Computed values

Ga2 Ru1 V5 (No. 115); r2SCAN+SOC; average volume per atom 13.3 Å³ per atom